Calculated properties

CuHg2GaTe4 (I-4), neutral Cu interstitial, 32-atom cell, from the pure elements
functional: SevenNet-l3i5 (machine-learned potential)
formation energy: 0.69 eV